Calculated properties

gaseous Se(NH2)(NHtBu)⁻, doublet, anion of: amido(tert-butylamido)selenium; ωB97X-D3(BJ) (remark: the ion is at best metastable); Hirshfeld charge on Se -0.23 e; q$_{Hirshfeld}$(NH2 ligand) -0.33 e; Hirshfeld population charge on the tert-butylamido ligand -0.43 e; Hirshfeld spin population ρ$_{spin}$(Se) 0.44; Hirshfeld spin density on the amido ligand 0.28; tert-butylamido ligand spin population (Hirshfeld) 0.28
gaseous Se(NH2)(NEt2)⁻, doublet, anion of: amido(diethylamido)selenium; ωB97X-D3(BJ) (remark: the ion is at best metastable); Hirshfeld charge on Se -0.18 e; q$_{Hirshfeld}$(NH2 ligand) -0.31 e; Hirshfeld charge of the diethylamido group -0.51 e; Hirshfeld spin population ρ$_{spin}$(Se) 0.43; Hirshfeld spin density on the amido ligand 0.28; spin population on the NEt₂ group from Hirshfeld partitioning 0.29